Calculated properties

| compound | case | functional | result |
|---|---|---|---|
| gaseous PdI2⁻ | doublet, anion of: palladium diiodide | ωB97X-D3(BJ) | distance from the palladium centre to a ligand iodine atom 2.608 Å; ∠I–Pd–I 180 ° |
| gaseous PdI | name: palladium monoiodide | ωB97X-D3(BJ) | Pd–I distance 2.515 Å |